Simulation summary

DFT (r2SCAN) predicts that Ba2NbO4 (I4/mmm, no. 139) has a volume per atom of 16.1 Å³ per atom.